α-cristobalite SiO2(101) with 4.9 single silanols per nm², band of the antisymmetric Hf-Cl stretch of Cl bonded to Hf (mixed with the skeletal bend at Si bonded to four O; 2 modes per cell) at the reacting site after the step Si-O-H* + HfCl4 → Si-O-HfCl3* + HCl (earlier: SiCl4 binds at O-H and loses Cl as HCl, then H2O replaces the grafted group's Cl with OH, releasing HCl (three times)), 1.6 nm² cell / r2SCAN+rVV10 (remark: not checked against measurements; the product may have lower forms; less sure, as it couples to atoms that were held) / integrated IR absorption intensity per cell, polarised along the surface normal: 2.9 km/mol